Computed values

r²SCAN gives interstitial C next to interstitial H in C in Fd-3m (charge +1, Cs symmetry, atom: the defect's H, with 1 C as neighbours) a highest local vibrational mode (LVM) frequency with only this atom allowed to move of 3685 cm^-1, a single-atom vibrational frequency along the axis of intermediate stiffness with all other atoms frozen of 1806 cm^-1 and a lowest vibrational wavenumber from the single-atom partial Hessian (all other atoms frozen) of 1686 cm^-1. LC-ωPBE-D3(BJ)/SMD//B3LYP-D4 gives the aqueous cleavage of the Si-O bond of Si(OH)2-O in the ring Si(OH)2O(Si(OH)2O) (a cluster model of strained SiO2) by HF (3 additional explicit H₂O, etchant at 1 mol L⁻¹, associative reaction path) (remark: this method missed its lab check; the change with temperature is unreliable) a log10 of the per-bond transition state theory rate in s⁻¹ at 80 °C in 1 M etchant of 7.1. PBE0-D3(BJ)//ωB97X-D3(BJ) gives the gas-phase ion-pair formation e⁻ + Mg(OMe) → Mg⁺ + OCH3⁻ + e⁻ (remark: not checked against measurements) a reaction threshold energy from thermochemistry at 0 K of 8.58 eV. r²SCAN predicts that a Ga atom (bonded to 4 O; 2.37 Å from the defect) at interstitial H (charge -1; as a hydroxyl; nearest metals Ga at 2.4 Å, Ga at 2.5 Å, Zn at 2.5 Å, Zn at 2.7 Å and In at 2.9 Å) in a-InGaZnO4 at a low density of 5.53 g/cm³ (remark: such values missed their lab check; a learned potential made the glass; metals trap two of the electrons, and in HSE06 such forms are almost never as stable as charge +1; includes a lasting rearrangement of the glass) has a quadrupole interaction constant C_Q of the ⁷¹Ga nucleus of -16.6 MHz and an electric field gradient asymmetry parameter of 0.57. LAK on r²SCAN geometries predicts that an O atom (bonded to 4 In; 2.83 Å from the defect) at interstitial H (charge +1; as a hydroxyl; nearest metals In at 2.6 Å, In at 2.6 Å, In at 2.7 Å, In at 3.1 Å and In at 3.3 Å) in amorphous In2O3 (remark: such values missed their lab check; a learned potential made the glass) has a C_Q (e²qQ/h) of ¹⁷O of -2.75 MHz. rev-vdW-DF2 gives PF* dissociation to F* and P* on the Al-terminated RuAl(100) surface (remark: this method missed its lab check; no saddle, as the path falls straight to the products) a barrier along the proposed path, relative to the adsorbed reactant of 0.16 eV. DD-PBE0 on HSE06 geometries predicts that a vacant oxygen site in monoclinic zirconium dioxide in P2_1/c (charge -1, spin 1/2, on the O site with 4 Zr at a mean 2.21 Å, about C1 symmetry, nucleus: O with 3 Zr at 2.02 to 2.11 Å, 2.1 Å from the atom with the most spin) has an a_iso(¹⁷O) of -0.99 MHz, an anisotropic ¹⁷O hyperfine coupling constant b (A∥ = a + 2b) of -2.36 MHz, an oxygen-17 quadrupole coupling constant (QCC) of 0.67 MHz and an integrated spin magnetization in the atom's Voronoi volume of 0.042 electrons. PBEsol ΔSCF on r²SCAN geometries predicts that interstitial N in β-Si3N4 in P63/m (charge -3, atom: N with 2 Si at 1.64 Å, 4.4 Å from the defect) (remark: such values missed their lab check) has a N 1s XPS chemical shift vs. the equivalent site in the defect-free crystal of -3.11 eV and a N 1s core-level shift with respect to the site-averaged pristine bulk value of -3.40 eV.